Computed values

When B2 NiMn in Pm-3m (+1.5% uniaxial strain along [001]) is calculated with BLYP, the electronic density of states near the Fermi level (within about 0.2 eV) is 0.772 states/eV per atom, the average Fermi velocity is 3.305 10⁵ m/s, the spin polarization near E_F is -63.71 %, the maximum local spin moment is 3.534 μ_B, the energy relative to the unstrained structure is -0.185 meV atom⁻¹ and the uniaxial normal stress (compression negative) is -0.039 GPa.

When SnZnSe2 in P63mc is calculated with SCAN+rVV10, the E_form is -0.48 eV/atom.

We ran r²SCAN on Zr3MoIr2 in Cmmm (on the lattice of Ti3MoIr2) (remark: without LO-TO splitting) and found that its highest-frequency Γ mode without LO–TO splitting is 305 cm-1.

We ran r²SCAN on K2BiRuO6 in Fm-3m (remark: doubtful) and found that its electronic density of states near the Fermi level (within about 0.2 eV) is 0.515 states/eV per atom and its maximum local spin moment is 0.800 μ_B.

We ran GGA-PBEsol on Cd2Zn3O5 in Cm (+1.2% uniaxial strain along [100]) (remark: without LO-TO splitting) and found that its highest-frequency Γ mode without LO–TO splitting is 527 cm-1.

We ran PET-MAD-S 1.6 (machine-learned potential) on Ti4GaAlN2 in P-6m2 and found that its volume is 13.0 A^3/atom.

When NiP2O6 in C2/m is calculated with LC-ωPBE, the net magnetization is 0.22 μB per atom.

We ran rev-vdW-DF2 on SrPdTe in P-6m2 and found that its lowest zone-center optical phonon frequency (negative if imaginary) is 52.53 cm-1.

When PbSi3 in P-6m2 is calculated with GGA-PBEsol, the electronic density of states near the Fermi level (within about 0.2 eV) is 0.200 states/eV per atom.

When HfNF in R-3m is calculated with GGA-PBEsol, the Debye temperature Θ_D from the average sound velocity is 378.1 K.

Experimentally, unstrained MnPd (CuAuI type, P4/mmm) has an ordered moment of 4.4 μB (for Mn, 298 K, neutron diffraction). When L10 MnPd in P4/mmm (-0.5% biaxial strain in the (001) plane) is calculated with GGA-PBEsol, the electronic density of states near the Fermi level (within about 0.4 eV) is 0.568 states/eV per atom, the ω_max(Γ) of the simulation cell is 224.8 cm-1, the maximum local spin moment is 3.685 μ_B, the energy relative to the unstrained structure is 0.386 meV atom⁻¹ and the mean in-plane stress σ_∥ (positive = tensile) is -0.852 GPa.

When Mo4Si2CN in P-3m1 is calculated with r²SCAN-L, the electronic density of states near the Fermi level (within about 0.2 eV) is 0.821 states/eV per atom.

When TlCoCl3 in P63/mmc is calculated with GGA-PBEsol, the electronic density of states near the Fermi level (within about 0.2 eV) is 0.858 states/eV per atom, the spin polarization near E_F is -87.78 % and the maximum local spin moment is 2.431 μ_B.

We ran HSE on BaRh2GeAs in Fmm2 and found that its volume is 21.4 A^3/atom.

We ran PET-MAD-S 1.6 (machine-learned potential) on CdHg5S2Se4 in P1 (+1% biaxial strain in the (001) plane) and found that its volume is 28.7 A^3/atom.

We ran GGA-PBEsol on In2AlGaB2N6 in P1 (at 1.5 GPa) and found that its low-frequency dielectric constant is 11.9.